Computed values

DFT-r2SCAN gives Pd6Ge2Sb (space group P-62m) an electrons per atom (filled shells, Pd 4d) of 9.3, a band centre from the Fermi level (filled shells, Pd 4d) of -3.43 eV, an electrons per atom (filled shells, Ge 4s) of 1.5, a band centre from the Fermi level (filled shells, Ge 4s) of -9.24 eV, an electrons per atom (filled shells, Ge 4p) of 2.7 and a band centre from the Fermi level (filled shells, Ge 4p) of -4.21 eV.

DFT-r2SCAN gives Mg4Pd5Al (space group P4/mmm) an electrons per atom (filled shells, Pd 4d) of 9.6, a band centre from the Fermi level (filled shells, Pd 4d) of -3.46 eV, an electrons per atom (filled shells, Al 3p) of 2.3 and a band centre from the Fermi level (filled shells, Al 3p) of -3.97 eV.

r2SCAN+rVV10 gives Ba2MnPd3Sb4 (space group P-4m2) an electrons per atom (filled shells, Sb 5s) of 1.7, a band centre from the Fermi level (filled shells, Sb 5s) of -9.46 eV, an electrons per atom (filled shells, Sb 5p) of 3.9 and a band centre from the Fermi level (filled shells, Sb 5p) of -2.98 eV.

r2SCAN+U gives Mg14TiVO16 (space group P4/mmm) an electrons per atom (filled shells, Ti 3d) of 2.6, a band centre from the valence band top (filled shells, Ti 3d) of -1.89 eV, an electrons per atom (filled shells, V 3d) of 3.6, a band centre from the valence band top (filled shells, V 3d) of -2.10 eV, an electrons per atom (filled shells, O 2p) of 5.5 and a band centre from the valence band top (filled shells, O 2p) of -5.97 eV.

r2SCAN+rVV10 predicts that SrSn6Bi2 (space group C2/m) has an electrons per atom (filled shells, Bi 6p) of 3.3 and a band centre from the Fermi level (filled shells, Bi 6p) of -2.54 eV.

DFT-r2SCAN gives NbFe4Ru (space group F-43m) an electrons per atom (filled shells, Nb 4d) of 4.3, a band centre from the Fermi level (filled shells, Nb 4d) of -2.71 eV, an electrons per atom (filled shells, Fe 3d) of 6.7, a band centre from the Fermi level (filled shells, Fe 3d) of -2.79 eV, an electrons per atom (filled shells, Ru 4d) of 7.3 and a band centre from the Fermi level (filled shells, Ru 4d) of -2.57 eV.

r2SCAN+rVV10 gives Ni2Te3 (space group R-3m) an electrons per atom (filled shells, Ni 3d) of 8.8, a band centre from the Fermi level (filled shells, Ni 3d) of -2.40 eV, an electrons per atom (filled shells, Te 5s) of 1.9, a band centre from the Fermi level (filled shells, Te 5s) of -11.91 eV, an electrons per atom (filled shells, Te 5p) of 4.2 and a band centre from the Fermi level (filled shells, Te 5p) of -3.77 eV.

DFT-r2SCAN predicts that K2LiGa3F12 (space group R-3m) has an electrons per atom (filled shells, K 3p) of 6.0, a band centre from the valence band top (filled shells, K 3p) of -10.14 eV, an electrons per atom (filled shells, Ga 4s) of 0.4, a band centre from the valence band top (filled shells, Ga 4s) of -5.22 eV, an electrons per atom (filled shells, Ga 4p) of 0.6 and a band centre from the valence band top (filled shells, Ga 4p) of -3.18 eV.